Calculated properties

At the ωB97M-V//r2SCAN+rVV10 level, the reaction H2(g) + C2H5* → H* + C2H6(g) (exchange with a surface group; the molecule's H atom bonds to the surface group's C atom, and the rest of the molecule stays on the surface) at a surface Al atom on H-terminated AlN(0001) apart from the reaction site (H coverage of 3/4 monolayer, adjacent Al-H group, surface supercell of 1.00 nm²) (remark: not checked against measurements) shows an adsorption energy prior to reaction, negative for binding of -0.40 eV, an energy of reaction between isolated reactants and isolated products of 0.18 eV, a pre-desorption reaction energy, from separated reactants to adsorbed products of -0.15 eV and an energy needed to release the adsorbed product into the gas phase of 0.32 eV.
According to harmonic transition-state theory on rev-vdW-DF2, chlorine transfer from adsorbed SiClN(C(CH3)(NCH3))(CH3) to the Si-terminated (111) face of CoSi2 (forming SiN(C(CH3)(NCH3))(CH3)* + Cl*) (remark: this method missed its lab check on barriers) has a 200 °C forward rate constant, log10(k/s⁻¹) of -0.5, a 300 °C forward rate constant, log10(k/s⁻¹) of 1.9, a 400 °C forward rate constant, log10(k/s⁻¹) of 3.6 and a log10 kb (s⁻¹ per site, unit coverages) at 300 °C of 1.8.